DFT results

According to PBEsol on rescaled r2SCAN geometries, an unsupported 1.93-nm-thick nanosheet with (0001) faces, made of Al3Ir [P6_3/mmc, #194] (conduction along [1-100] at 300 K, slab of 15 atomic layers cleaved to leave Al 1.32 Å above the underlying Al/Ir plane on each face) (remark: not checked against measurements) has a ballistic electrical conductance per unit transverse length of 8.83 G₀/nm, a Sharvin conductance per unit area of 0.354 ×10¹⁵ S/m², an area-normalized ballistic conductance relative to bulk of 1.34, a conductivity normalised by its bulk value at the same constant τ of 1.37 and a majority-spin fraction of the ballistic conductance of 62 %. At the r²SCAN level, cleavage through a sheet of Ga on Si sites in the (111) plane of CoSi2 [Fm-3m] (fluorite-type structure, 2.05 Ga per nm² or 1 per 4 primitive cells of the plane, neutral cell, cut between atomic planes 1.53 Å apart, with Si outermost on both sides, with Ga in the crystal before cleaving) shows a Ga Bader charge of 0.49 e, a shortest Ga-Co interatomic distance of 2.358 Å and a sheet-normal dilatation of 0.01 Å. At the LC-ωPBE-D3(BJ)/SMD//B3LYP-D4 level, the breaking of the silicon-silicon bond in SiH2(SiH3)-SiH3 (a molecular model of silicon) by the F⁻ ion in water (no additional explicit waters, 1 M etchant, associative pathway) (remark: this method missed its lab check; no saddle was found, so a constrained structure stands in for it; with so few waters the separated reactants lie too high, so the etchant seems too reactive) shows a relative Gibbs energy of TS1 (Si-F formation, 25 °C, separated reactants taken as zero) of 10.4 kJ/mol and a free energy of the second transition state (Si–Si bond breaking) with respect to the isolated reactants at 25 °C of 54.3 kJ/mol. According to r²SCAN, Ge at an Ru site in a-Ru46W28N26 (mean value over the sites sampled) (remark: not checked against measurements; a learned potential made the glass; only 1 site gave a value; sites were chosen for an easy hop of the host's atom) has a migration barrier into a neighboring Ru vacancy of 0.12 eV and a vacancy-assisted diffusion activation energy measured from the Ru self-diffusion value (difference of migration barriers, less the binding to the vacancy) of -0.83 eV.